Computed values

cubic Tb<sub>7</sub>P<sub>2</sub>S<sub>6</sub> (space group Fm-3m) was studied in DFT (r2SCAN), where its width of the transparency window above the lowest plasmon equals 0.60 eV, its spectral bandwidth of optical hyperbolicity equals 0.00 eV, its CIELAB chroma C*<sub>ab</sub> equals 21, its lightness index L* equals 38, its a* (redness/greenness) equals -9 and its b* component in CIE L*a*b* color space equals -19.

Within DFT (r2SCAN), trigonal Ca<sub>3</sub>Hf<sub>2</sub>N<sub>4</sub> (space group P-3m1) is found to have a width of the transparency window above the lowest plasmon of 0.00 eV, a spectral bandwidth of optical hyperbolicity of 0.06 eV, a CIELAB chroma C*<sub>ab</sub> of 21, a lightness index L* of 45, an a* (redness/greenness) of 0.00 and a b* component in CIE L*a*b* color space of -21.

rhombohedral Ca<sub>3</sub>Sc<sub>4</sub>O<sub>8</sub> (space group R-3m) was studied in DFT (r2SCAN), where its width of the transparency window above the lowest plasmon equals 3.46 eV, its spectral bandwidth of optical hyperbolicity equals 0.00 eV, its CIELAB chroma C*<sub>ab</sub> equals 56, its lightness index L* equals 33, its a* (redness/greenness) equals 49 and its b* component in CIE L*a*b* color space equals 27.

Within DFT (r2SCAN), tetragonal BaSF (space group P4/nmm) is found to have a width of the transparency window above the lowest plasmon of 2.58 eV, a spectral bandwidth of optical hyperbolicity of 2.84 eV, a CIELAB chroma C*<sub>ab</sub> of 4, a lightness index L* of 84, an a* (redness/greenness) of 0.00 and a b* component in CIE L*a*b* color space of 4.